Formula & Space group & Case & Method & Calculated least direct gap by G0W0, before the exciton [eV] \\
\hline
Bi3ScO6 & R-3 & gap: G0W0 & G0W0 from r²SCAN & 3.88 \\